DFT results

| Formula | Symmetry | Functional | Result |
|---|---|---|---|
| MgIn | Cm, No. 8 | r2SCAN | states at the Fermi level 0.40 per eV per atom |
| MnFe4Si3 | Amm2 | r2SCAN | field gradient Vzz (Mn) 1.27 ×10²¹ V/m²; field gradient's asymmetry (Mn) 0.59; quadrupole coupling size (Mn) 10.1 MHz; highest NQR line (Mn) 2.87 MHz |
| La3Ni3Ga | Cmcm, No. 63 | r2SCAN | interband ε2 (0.5 eV) 90; interband ε2 (0.75 eV) 63; interband ε2 (1 eV) 47; interband ε2 (1.25 eV) 33; interband ε2 (1.5 eV) 26; interband ε2 (2 eV) 21 |
| BiGaAl2Se6 | C2/c, No. 15 | r2SCAN shifted to the HSE06 gap+SOC | refractive index at 589 nm (at 7° from a) 2.94; refractive index at 589 nm (along b) 3.01; refractive index at 589 nm (nearly perpendicular to the ab plane) 3.69 |
| TlBaTaSe4 | P2_1/m, No. 11 | r2SCAN+rVV10 | electrons per atom (filled shells, Se 4p) 4.7; band centre from the valence band top (filled shells, Se 4p) -1.63 eV |
| Sr2Zn3In4Al | P-4m2, No. 115 | r2SCAN | reflectance (450 nm) 59 %; reflectance (550 nm) 56 %; reflectance (633 nm) 61 %; reflectance (650 nm) 61 % |
| Rb2HgO | Cm | r2SCAN+rVV10 | electron mass (along a) 0.46 m_e; electron mass (along b) 1.3 m_e; electron mass (normal to the ab plane) 16 m_e |
| Zr6Al2P | P-62m, No. 189 | r2SCAN | mean Bader charge (Zr) 0.83 e; mean Bader charge (Al) -1.43 e; mean Bader charge (P) -2.10 e |
| Ga2SeS2 | Cc, No. 9 | r2SCAN | band centre from the valence band top (filled shells, S 3p) -2.55 eV |
| Na2Cu2ZrS4 | C2/m, No. 12 | r2SCAN | electron density of states mass 0.65 m_e; effective density of conduction states at 300 K 1.3e+19 per cm³; distance to the next conduction band 1.50 eV; hole mass 0.83 m_e; hole density of states mass 1.6 m_e; effective density of valence states at 300 K 5e+19 per cm³ |
| Sr8Rh3TiO16 | I-42m, No. 121 | r2SCAN | mean Bader charge (Sr) 1.60 e; mean Bader charge (Rh) 1.60 e; mean Bader charge (Ti) 2.30 e; mean Bader charge (O) -1.24 e |
| Sc2Mo4Al3C3 | Cmcm | r2SCAN | bulk modulus 169 GPa |
| Rh3Ir2Pd | P4/mmm, No. 123 | r2SCAN | permittivity at 633 nm (ε1) -34; permittivity at 633 nm (ε2) 34 |
| TbFe3(BO3)4 | R32 | r2SCAN+U | hole mass (in the ab plane) 3.2 m_e; hole mass (along c) 4.6 m_e |
| Cs2KLaF6 | P2_1/c, No. 14 | HSE06 | theoretical band gap 8.36 eV |
| Ca3Zn8Ga3 | Immm, No. 71 | r2SCAN | plasma frequency 4.68 eV; rms Fermi velocity 6.58 ×10⁵ m/s; resistivity times mean free path 16.0 ×10⁻¹⁶ Ω m²; lowest plasma frequency 4.05 eV; highest plasma frequency 5.70 eV; resistivity times mean free path along best axis 11.1 ×10⁻¹⁶ Ω m² |